Calculated properties

tetragonal Ga2CuAu4Y (space group #123); PET-OMAD-S (machine-learned potential); heat of formation -0.35 eV atom⁻¹
trigonal ordered Zr0.5Hf0.5S1.5Te0.5 (space group #156); DFT-LDA; heat of formation -1.48 eV atom⁻¹
trigonal AlIn5Sb3As3 (space group #156); SCAN (remark: doubtful: it includes the strain energy of another functional's geometry); heat of formation -0.24 eV atom⁻¹
triclinic BaB2SiTe6 (space group #1); optB86b-vdW (remark: doubtful: it includes the strain energy of another functional's geometry); heat of formation -0.24 eV atom⁻¹
Ag2CdSnSeS3 (space group Pm); PET-OMAD-S (machine-learned potential); heat of formation -0.28 eV atom⁻¹
tetragonal ZnBeS2 (space group #115); PET-MAD-S 1.6 (machine-learned potential); heat of formation -1.12 eV atom⁻¹
orthorhombic Cu3Mg5 (space group #65); PET-OMat-S (machine-learned potential); heat of formation -0.04 eV atom⁻¹
hexagonal AlCuNiTi (space group #187); DFT (r2SCAN); heat of formation -0.43 eV atom⁻¹
trigonal SnLaRbBr6 (space group #149); DFT (PBEsol); heat of formation -1.68 eV atom⁻¹
orthorhombic GeTe (germanium telluride) (space group #63); r²SCAN+rVV10; heat of formation -0.01 eV atom⁻¹ [experiment: GeTe (R3m): formation enthalpy -7.8 kcal/mol (298 K)]
orthorhombic Ag3Si (space group #65); DFT (r2SCAN); heat of formation 0.25 eV atom⁻¹
rhombohedral WMoTa2C3 (space group #160); PET-OMat-S (machine-learned potential); heat of formation -0.24 eV atom⁻¹